Calculated properties

EAM (force field) gives hexagonal PdFe [P-6m2] a bulk modulus B of 160 GPa.
MACE-MPA-0 (machine-learned potential) predicts that HfTa2WC4 [R3m] has a bulk modulus B of 361 GPa.
In experiments on Bi (R-3m), the bulk modulus is 30 GPa. PET-OMAD-S (machine-learned potential) predicts that simple cubic Bi [Pm-3m] has a bulk modulus B of 46 GPa.
LDA gives cubic ordered CdTe0.75Se0.25 [P-43m] a bulk modulus B of 49 GPa.
PBE gives hexagonal ordered W0.5Mo0.5N [P63/mmc] a bulk modulus B of 368 GPa.
PBE+D3(BJ) predicts that monoclinic ordered Mg0.5Zn0.5Cl2 [C2/m] has a bulk modulus B of 23 GPa.
PET-OMat-S (machine-learned potential) gives rhombohedral NiMnSSe [R3m] a bulk modulus B of 80 GPa.
SevenNet-0 (machine-learned potential) predicts that hexagonal InAlSn4As2 [P-6m2] has a bulk modulus B of 34 GPa.